HSE06 hybrid DFT predicts that Sr4Hf3O10 (space group I4/mmm) (P = 10 GPa) has a calculated smallest direct gap of 5.556 eV. LC-ωPBE predicts that WS2 (space group P-6m2) (+1.5% biaxial strain in the (0001) plane) has a calculated smallest direct gap of 6.013 eV. When unstrained WS2 (P63/mmc) is measured, the smallest direct gap is 1.98 eV (300 K, A exciton transition energy, exciton binding not added). RS-DDH+SOC gives Li4Ge2S5O (space group Cm) a calculated smallest direct gap of 2.318 eV. r2SCAN meta-GGA gives PtCuO2 (space group P2/m) (in the unit cell of PtAgO2) a calculated smallest direct gap of 0.457 eV. evGW@r2SCAN gives SnZnSe2 (space group P3m1) (P = 2 GPa) a calculated smallest direct gap of 1.050 eV. HSE06+D3(BJ) predicts that CO2 (space group C2/c) (at 3 GPa) has a calculated smallest direct gap of 8.604 eV and a hole effective mass (harmonic mean over directions) of 2.523 m₀. Hartree-Fock gives NaLaIn2I6 (space group R3) (uniaxial [0001] strain of -4.5%) a calculated smallest direct gap of 8.772 eV. DFT-LDA gives NaLiPb2Cl6 (space group R3) (in the unit cell of NaLiSn2Cl6) a calculated smallest direct gap of 3.863 eV.